Computed values

the gas-phase dissociative electron attachment e⁻ + Ta(NEt)Br3 → Ta(NEt)Br2 + Br⁻; r2SCAN-D4//ωB97X-D3(BJ) (remark: not checked against measurements); thermochemical onset at 0 K: 0.98 eV
electron-impact fragmentation of MoCl4(NH2) gas into the anion MoCl4⁻ and the cation NH2⁺; CCSD(T)//ωB97X-D3(BJ) (remark: not checked against measurements; a large triples correction); thermochemical onset at 0 K: 10.54 eV
gas-phase dissociative electron attachment e⁻ + AlMe(hfac) → Al(hfac)⁻ + CH3, hfac: hexafluoroacetylacetonato; r2SCAN-D4//ωB97X-D3(BJ) (remark: not checked against measurements); thermochemical onset at 0 K: 0.69 eV
gas-phase dissociative electron attachment e⁻ + SiH3(NHMe) → SiH3 + NHMe⁻; CCSD(T)//ωB97X-D3(BJ) (remark: not checked against measurements); thermochemical onset at 0 K: 3.64 eV
the gas-phase dissociative ionization e⁻ + tBuNHNH2 → NHtBu + NH2⁺ + 2 e⁻, parent molecule: tert-butylhydrazine; r2SCAN-D4//ωB97X-D3(BJ); thermochemical onset at 0 K: 13.46 eV
gas-phase dissociative electron attachment e⁻ + AlH2(nBu) → AlH(nBu) + H⁻; CCSD(T)//ωB97X-D3(BJ) (remark: not checked against measurements); thermochemical onset at 0 K: 2.90 eV
electron-impact dissociative attachment of SnBrI3 gas forming SnI3 and Br⁻; ωB97M-V//ωB97X-D3(BJ) (remark: not checked against measurements); thermochemical onset at 0 K: -0.42 eV
reaction SnCl2I2(g) + e⁻ → SnClI2⁺(g) + Cl(g) + 2e⁻; PBE0-D3(BJ)//ωB97X-D3(BJ) (remark: not checked against measurements); thermochemical onset at 0 K: 11.35 eV